Simulation summary

Crystal  Space group  Case  Theory  Remark  Calculated VBM–CBM gap [eV]
rhombohedral Cd₅S₆Zn  R3  -1% biaxial strain in the (0001) plane  PBE0@PBE  -  2.95
GeCSi4N8  R3m  -  DFT (LDA)  doubtful: the gap is so narrow that the bands may be crossed or inverted  0.14